When Hf6P3SeS5 (Cm) is calculated with r²SCAN+D3(BJ), the density of states within about 0.4 eV of the Fermi level is 0.278 states/eV per atom and the energy of mixing from Hf2PSe2 and Hf2PS2 in the R-3m structure is 0.547 meV/atom. We ran HSE06 on a neutral Au vacancy defect (site 1 of 4) in Au4Ag5InSn2 (P3m1) (48 atoms/cell) and found that its density of states within about 0.4 eV of the Fermi level is 0.274 states/eV per atom. We ran BLYP on a neutral Al vacancy defect (site 2 of 3) in Rh4PtAl5 (P4/mmm) (40 atoms/cell) and found that its density of states within about 0.4 eV of the Fermi level is 0.311 states/eV per atom. When Ti substituting for Zr in Y3ZrO (R-3m) (1 in 7) is calculated with r2SCAN, the density of states within about 0.4 eV of the Fermi level is 0.901 states/eV per atom, the spin polarisation near the Fermi level is -11.84 % and the net spin moment of the cell is 9.458 μB. We ran HSE06 on a neutral Mg vacancy defect (site 4 of 4) in Mg7In4Sn (P-3m1) (48 atoms/cell) and found that its density of states within about 0.4 eV of the Fermi level is 0.321 states/eV per atom. We ran MS-PBEl on Ta2MoSe4Te2 (P3m1) and found that its density of states within about 0.4 eV of the Fermi level is 0.585 states/eV per atom. When InB3P2As2 (Amm2) is calculated with HSE06, the density of states within about 0.4 eV of the Fermi level is 0.010 states/eV per atom. We ran r2SCAN on MoPd6In (P4/mmm) and found that its density of states within about 0.4 eV of the Fermi level is 0.531 states/eV per atom, its spin polarisation near the Fermi level is 39.38 % and its largest spin moment on one atom is 0.999 μB. We ran rMS-RPBEl on a neutral Mo-on-Se antisite (site 2 of 5) in TaMo3S3Se5 (P3m1) (36-atom cell) and found that its density of states within about 0.4 eV of the Fermi level is 0.339 states/eV per atom. When Mo at the Cr position in Ta3W4Cr (P4/mmm) (substituted fraction x = 1/4) is calculated with rSCAN, the density of states within about 0.4 eV of the Fermi level is 0.547 states/eV per atom. When Cd at the Cu position in LaNi4Cu (F-43m) (substituted fraction x = 1/4) is calculated with HSE06, the density of states within about 0.4 eV of the Fermi level is 0.527 states/eV per atom. When V8CdIr7 (C2/m) (widely separated impurity pair) is calculated with r2SCAN, the density of states within about 0.4 eV of the Fermi level is 0.860 states/eV per atom.